Simulation summary

Within PBEsol, SnGe4S4Te (space group R3m, no. 160) (remark: without LO-TO splitting) is found to have a highest phonon wavenumber at q = 0 (without LO–TO splitting) of 251 cm⁻¹.
Within MS-B86bl, Ti3Pd4In2 (space group P-3m1, no. 164) is found to have a magnetization M of 0.2 μB per atom.
The (11-20) surface of LiCrSe2 (space group R-3m) (7.3 Å film) was studied in r²SCAN+rVV10, where its largest local spin magnetic moment μ_spin equals 3.094 μB.
Within HSE06, a (010)-oriented surface of ThZrTiO6 (space group Cm, no. 8) (film thickness 5.8 Å) is found to have a computed smallest valence-to-conduction band gap at the same k-point of 5.069 eV.
Within r2SCAN, the (100) surface of Ag2Cu5 (space group I4/mmm) (6.9 Å film) (remark: doubtful) is found to have a mean density of states in a window of roughly ±0.2 eV centred on E_F of 0.273 states/eV per atom.
A (110)-oriented surface of YTaN2O (space group Pnma, no. 62) (film thickness 9.2 Å) was studied in PBEsol, where its surface energy equals 2.0 J/m2.
Within MACE-MPA-0 (machine-learned potential), Sc4AsP2Se (space group P4/mmm) is found to have an isotropic shear modulus μ (Hill approximation) of 67.18 GPa, a Hill Young's modulus E_H of 162.5 GPa, a highest Γ-point phonon frequency of the simulation cell of 281.9 cm⁻¹, an energy relative to the composition-weighted average of Sc4As3Se and Sc4P3Se in their Pm-3m forms of 6.743 meV per atom, a polycrystalline Poisson's ratio ν (Hill average) of 0.209 and a polycrystalline P-wave velocity of 6.591 km s⁻¹.
Ba2SrAu3Zn6Ga3 (space group Fmm2, no. 42) was studied in PBEsol, where its mean density of states in a window of roughly ±0.4 eV centred on E_F equals 0.494 states/eV per atom and its energy relative to the composition-weighted average of BaAuZn2Ga and SrAuZn2Ga in their I4mm forms equals 1.491 meV per atom.
Within r²SCAN+D3(BJ)-ATM, a (001)-oriented surface of V2TiO5 (space group Cmcm, no. 63) (film thickness 9.7 Å) is found to have a valence band maximum below the vacuum level of 3.8 eV.
Within MS0, SiGeC4N8 (space group P-43m, no. 215) is found to have a ΔE_f of 0.1 eV atom⁻¹.
Within r2SCAN, a C_i (q = 0) center in Ta8Mo (space group I4/mmm, no. 139) (27-atom simulation cell) is found to have a max. displacement of host atoms of 0.388 Å.
Within r²SCAN+SOC, the (001) surface of Pt2Cu (space group Cmcm) (5.8 Å film) is found to have a mean density of states in a window of roughly ±0.2 eV centred on E_F of 1.185 states/eV per atom.
Within HISS, a Na_Ca center in a sheet of CaTlBr3 (1/6 substitution) (remark: doubtful) is found to have a valence band maximum below the vacuum level of 6.9 eV.
A Ga_Zr (q = 0) center (9-fold site) in Zr2Cu2Ga3 (space group P2_1/m, no. 11) (28-atom simulation cell) was studied in optB88-vdW, where its mean density of states in a window of roughly ±0.4 eV centred on E_F equals 0.412 states/eV per atom.
A V_In (q = 0) center (site 1 of 5) in In12SnBi3 (space group P4/mmm, no. 123) (32-atom simulation cell) was studied in r2SCAN (remark: doubtful: it relaxed to a cell whose proportions differ from the given one's by over 8%), where its mean density of states in a window of roughly ±0.4 eV centred on E_F equals 0.431 states/eV per atom.
Within PBEsol, a (0001)-oriented surface of Pd2Se3 (space group R-3c, no. 167) (film thickness 5.5 Å) is found to have a mean density of states in a window of roughly ±0.4 eV centred on E_F of 0.934 states/eV per atom.
Within WC, Sb substituting for Ru in CsCl-type RuSi (space group Pm-3m) (1 in 16) (remark: doubtful: it includes the strain energy of another functional's geometry) is found to have a substitution energy E_sub of 6.1 eV.
PrPd2Si2 (space group I4/mmm, no. 139) was studied in r2SCAN (remark: not the ground state; doubtful: the cell isn't fully relaxed), where its mean density of states in a window of roughly ±0.2 eV centred on E_F equals 1.437 states/eV per atom, its spin polarization ratio near the Fermi energy equals 62.23 % and its largest local spin magnetic moment μ_spin equals 2.008 μB.
A sheet of CdCl2 (space group R-3m) (3 layers) was studied in HSE06@PBE, where its valence band maximum below the vacuum level equals 8.9 eV.
Within r2SCAN, Ru4Rh3Co5 (space group P3m1) is found to have a ΔE_f of 0.1 eV atom⁻¹.
Within r2SCAN, a V_Ir (q = 0) center (site 1 of 2) in WFeIr6 (space group P4/mmm, no. 123) (32-atom simulation cell) is found to have a mean density of states in a window of roughly ±0.4 eV centred on E_F of 0.665 states/eV per atom, a total spin moment per cell of 0.000 μB and a largest local spin magnetic moment μ_spin of 3.433 μB.
A (11-20)-oriented surface of CoCu2 (space group P-6m2, no. 187) (film thickness 3.7 Å) was studied in r2SCAN (remark: doubtful), where its spin polarization ratio near the Fermi energy equals -48.27 %.
Within r2SCAN, a (100)-oriented surface of BaHgAsF (space group P4/nmm, no. 129) (film thickness 8.9 Å) is found to have an avg. NN distance r_NN of 2.616 Å, a film thickness (nucleus to nucleus) of 7.040 Å and a minimum atomic pair distance r_min of 2.547 Å.
Within PBEsol, Nb substituting for Si in β-Sr2SiO4 (space group P21/c) (1 in 4) is found to have a substitution energy E_sub of 3.1 eV.
HoCu2Si2 (space group I4/mmm, no. 139) was studied in optB86b-vdW+U+SOC, where its mean density of states in a window of roughly ±0.4 eV centred on E_F equals 0.237 states/eV per atom, its largest local spin magnetic moment μ_spin equals 3.851 μB and its highest atom-resolved orbital moment m_L in absolute value equals 2.936 μB. When HoCu2Si2 (I4/mmm) is measured, the ordered moment is 6.5 μB (for Ho, neutron diffraction).
Within HSE06, Sr2FeAuO6 (space group R-3, no. 148) (remark: not the ground state; doubtful: it includes the strain energy of another functional's geometry) is found to have a ΔE_f of -1.6 eV atom⁻¹.
Within HSE06, a P_Se center (next to 2 Ge, 3 Li and 1 Zr) in Li2GeZrSe4 (space group P2/m, no. 10) (x_P = 6.25%) is found to have a computed largest gap near E_F of 0.232 eV and a computed occupied-unoccupied gap of 0.000 eV.
Within r2SCAN, In4AlGaP4Sb2 (space group Cm, no. 8) is found to have a mass density of 4.798 g/cc, an avg. NN distance r_NN of 2.478 Å, a lattice parameter a of 7.345 Å, a b lattice parameter of 12.57 Å, a unit-cell edge length c of 7.345 Å and an angle between the a and c axes of the conventional cell of 109.6 °.
TiTaNiAu (space group P4mm, no. 99) was studied in r²SCAN+rVV10, where its mean density of states in a window of roughly ±0.2 eV centred on E_F equals 0.467 states/eV per atom and its average Fermi velocity equals 4.604 10⁵ m/s.
Within r2SCAN, a Mn_Ti (q = 0) center in Ti2WMn3 (space group P4/mmm, no. 123) (24-atom simulation cell) (remark: doubtful) is found to have a mean density of states in a window of roughly ±0.4 eV centred on E_F of 0.532 states/eV per atom, a spin polarization ratio near the Fermi energy of -47.00 %, a total spin moment per cell of 1.263 μB and a largest local spin magnetic moment μ_spin of 3.462 μB.
Within PBEsol, monteponite (CdO) is found to have a polycrystalline Poisson's ratio ν (Hill average) of 0.349, a polycrystalline P-wave velocity of 5.088 km s⁻¹, a polycrystalline transverse sound velocity of 2.451 km s⁻¹ and a θ_D from elastic constants of 348.5 K. Experiment gives CdO (Fm-3m) a Debye temperature of 415 K (cubic).
A P_Si center (site 6 of 6) in Ge4Si3 (space group Imm2, no. 44) (1/12 substitution) was studied in PBEsol, where its substitution energy E_sub equals 0.4 eV.